hybrid DFT (HSE06) predicts that a pair made of a Ti substitutional on Hf and a F substitutional on O (Ti(Hf)–F(O)) in hafnia in Pca2_1 (charge -1, spin 1, on the O site with 3 Hf at a mean 2.10 Å, about C1 symmetry, nucleus: Ti with 6 O at 2.16 to 2.39 Å and 1 F at 2.20 Å, part of the defect and with the most spin) (remark: transition-metal guests' couplings missed their lab check; the electron may be partly the host's own; the orbital term is left out, and may be large) has an A_dip(⁴⁷Ti) (A∥ = A_iso + 2A_dip) of -2.38 MHz.

ωB97M-V/SMD//B3LYP-D4 predicts that the third transition state in the aqueous cleavage of the Si-O bond of Si(CF3)(OH)2-OSiH3 (a cluster model of a low-k film or a silane's monolayer) by water (3 further explicit waters, in pure water, associative path; at this point: H transfer) has a Wiberg index of the scissile Si–O bond to the leaving group of 0.43, a partial charge on the central Si from IAO population analysis of 1.74 e and a q_IAO(leaving O) of -0.91 e.